Computed values

Ru [Fm3̄m], [111] tensile test at a constant confining pressure of 4 GPa, other stresses relaxed, stress and strain measured from the hydrostatically compressed state by r2SCAN meta-GGA (remark: past the first instability in r2SCAN) → transverse strain (along [1-10], at 20% tensile strain) -2.7 %, transverse strain (along [1-10], at 22.5% tensile strain) -3.0 %, transverse strain (along [1-10], at 25% tensile strain) -3.4 %
AlN [P63mc], ordered alloy with Y on 1 of 4 Al sites, wurtzite structure, neutral Al3YN4 cell of symmetry P3m1, Y fills whole (0001) planes, in tension along [0001], other stresses relaxed by r2SCAN meta-GGA (remark: the cell distorts with no load, and only one orientation of that was followed; a plane has slipped, so the cell is no longer wurtzite) → transverse strain (along [2-1-10], at 13.8% tensile strain) -1.2 %, transverse strain (along [2-1-10], at 15% tensile strain) -1.2 %, transverse strain (along [2-1-10], at 16.2% tensile strain) -1.0 %, transverse strain (along [2-1-10], at 17.5% tensile strain) -0.9 %
AlCo [Pm3̄m], [111] tensile test at a constant confining pressure of 4 GPa, other stresses relaxed, stress and strain measured from the hydrostatically compressed state by r2SCAN meta-GGA (remark: run without spin, though a magnetic state lies lower at the highest stress) → transverse strain (along [1-10], at 30% tensile strain) -5.5 %, transverse strain (along [1-10], at 32.5% tensile strain) -6.0 %
RuSi [Pm-3m], under a constant hydrostatic pressure of 8 GPa, in tension along [100], other stresses relaxed, stress and strain counted from the hydrostatic state by r2SCAN meta-GGA → transverse strain (along [010], at 1% tensile strain) -0.2 %, transverse strain (along [010], at 2.5% tensile strain) -0.5 %, transverse strain (along [010], at 5% tensile strain) -1.0 %, transverse strain (along [010], at 7.5% tensile strain) -1.7 %, transverse strain (along [010], at 8.8% tensile strain) -2.1 %
Mo [Im3̄m], ordered alloy with Te substituting for 1 of 16 Mo atoms, Mo₁₅Te (Pm-3m), neutral cell, [100] uniaxial tension with lateral and shear stresses relaxed by r2SCAN meta-GGA → transverse strain (perpendicular to the load and to [010], at 1% tensile strain) -0.3 %, transverse strain (perpendicular to the load and to [010], at 2.5% tensile strain) -0.7 %, transverse strain (perpendicular to the load and to [010], at 5% tensile strain) -1.4 %, transverse strain (perpendicular to the load and to [010], at 7.5% tensile strain) -2.1 %, transverse strain (perpendicular to the load and to [010], at 10% tensile strain) -2.9 %, transverse strain (perpendicular to the load and to [010], at 12.5% tensile strain) -3.7 %
OZn [P6₃mc], wurtzite, uniaxial compression along [21̄1̄0], all other stress components relaxed by r2SCAN meta-GGA (remark: past the first instability in r2SCAN) → transverse strain (perpendicular to the load and to [0001], at 26% compressive strain) 9.2 %, transverse strain (perpendicular to the load and to [0001], at 28% compressive strain) 9.7 %, transverse strain (perpendicular to the load and to [0001], at 30% compressive strain) 10.4 %